First-principles data

amorphous In2O3 (a-In2O3), In atom (with a share of the trapped electrons; neighbours O at 2.15, 2.15, 2.18, 2.21 and 2.45 Å; nearest metal In at 2.86 Å; 2.67 Å from the defect) at interstitial H (charge -1; as a hydroxyl; nearest metals In at 2.4 Å, In at 2.5 Å, In at 2.7 Å, In at 2.9 Å and In at 2.9 Å) by DFT-r2SCAN (remark: a learned potential made the glass; it may ionize in a larger cell; metals trap two of the electrons, and in HSE06 such forms are almost never as stable as charge +1; includes a lasting rearrangement of the glass) → n_s(defect) − n_s(no defect) within the same atom's sphere 0.05
amorphous In-Ga oxide (In:Ga = 1:5), Ga atom (with a share of the trapped electrons; neighbours O at 1.80, 1.92 and 2.10 Å; nearest metal Ga at 2.45 Å; 1.82 Å from the defect) at an O vacancy holding one H (charge -1; as H on metal; the missing O was bonded to 1 In and 2 Ga; nearest metals Ga at 1.3 Å, Ga at 1.8 Å, In at 2.4 Å, Ga at 3.1 Å and Ga at 3.6 Å) by DFT-r2SCAN (remark: a learned potential made the glass; the structure isn't a minimum in HSE06; it may ionize in a larger cell; metals trap two of the electrons, and in HSE06 such forms are almost never as stable as charge +1) → n_s(defect) − n_s(no defect) within the same atom's sphere 0.17
a-InGaZnO (In:Ga:Zn = 1:3:6), Zn atom (with a share of the trapped electrons; neighbours O at 1.99, 2.05 and 2.11 Å; nearest metal Ga at 2.41 Å; 4.47 Å from the defect) at an O vacancy holding one H (charge -1; as H on metal; the missing O was bonded to 1 Ga and 3 Zn; nearest metals Ga at 1.8 Å, Zn at 2.0 Å, Zn at 2.0 Å, Zn at 2.6 Å and In at 3.3 Å) by DFT-r2SCAN (remark: a learned potential made the glass; it may ionize in a larger cell; metals trap two of the electrons, and in HSE06 such forms are almost never as stable as charge +1) → n_s(defect) − n_s(no defect) within the same atom's sphere 0.10
low-density amorphous InGaZnO4 (4.75 g/cm³), In atom (with a share of the trapped electrons; neighbours O at 2.14, 2.16 and 2.18 Å; nearest metal In at 2.96 Å; 3.56 Å from the defect) at interstitial H (charge -1; as a hydroxyl; nearest metals In at 2.5 Å, Zn at 2.7 Å, Zn at 2.7 Å, In at 3.6 Å and Ga at 3.6 Å) by DFT-r2SCAN (remark: a learned potential made the glass; metals trap two of the electrons, and in HSE06 such forms are almost never as stable as charge +1) → n_s(defect) − n_s(no defect) within the same atom's sphere 0.17
amorphous In-Ga-Zn oxide (In:Ga:Zn = 1:1:2), Zn atom (with a share of the trapped electrons; neighbours O at 1.91, 1.95 and 2.02 Å; nearest metal In at 2.60 Å; 2.06 Å from the defect) at an O vacancy with one H 3.1 Å away (charge -1; as H on metal; the missing O was bonded to 2 Ga and 1 Zn; the metals nearest to the vacant site are In at 1.8 Å, Zn at 2.1 Å, Ga at 2.7 Å, In at 3.0 Å and Ga at 3.1 Å) by DFT-r2SCAN (remark: a learned potential made the glass; it may ionize in a larger cell; metals trap two of the electrons, and in HSE06 such forms are almost never as stable as charge +1) → n_s(defect) − n_s(no defect) within the same atom's sphere 0.05
amorphous In-Ga mixed oxide with a molar In-to-Ga ratio of 3:1, Ga atom (with a share of the trapped electrons; neighbours O at 1.84, 1.85 and 2.01 Å; nearest metal In at 2.68 Å; 1.64 Å from the defect) at an O vacancy (charge 0; the missing O was bonded to 2 In and 1 Ga; nearest metals In at 1.6 Å, Ga at 1.6 Å, In at 2.3 Å, In at 3.2 Å and Ga at 3.5 Å) by DFT-r2SCAN (remark: a learned potential made the glass) → n_s(defect) − n_s(no defect) within the same atom's sphere 0.08
a-InGaZnO (In:Ga:Zn = 1:2:1), In atom (with a share of the trapped electrons; neighbours O at 2.16, 2.28 and 2.52 Å; nearest metal Ga at 3.02 Å; 2.48 Å from the defect) at interstitial H (charge -1; as a hydroxyl; nearest metals In at 2.5 Å, Zn at 2.6 Å, In at 2.7 Å, In at 2.7 Å and Zn at 2.8 Å) by DFT-r2SCAN (remark: a learned potential made the glass; it may ionize in a larger cell; metals trap two of the electrons, and in HSE06 such forms are almost never as stable as charge +1; includes a lasting rearrangement of the glass) → n_s(defect) − n_s(no defect) within the same atom's sphere 0.37
amorphous In-Zn mixed oxide with a molar In-to-Zn ratio of 1:3, In atom (with a share of the trapped electrons; neighbours O at 2.14, 2.19 and 2.22 Å; nearest metal In at 2.86 Å; 1.79 Å from the defect) at an O vacancy (charge 0; the missing O was bonded to 3 In and 1 Zn; nearest metals In at 1.8 Å, In at 2.0 Å, Zn at 2.5 Å, In at 2.7 Å and In at 3.5 Å) by DFT-r2SCAN (remark: a learned potential made the glass; it may ionize in a larger cell) → n_s(defect) − n_s(no defect) within the same atom's sphere 0.16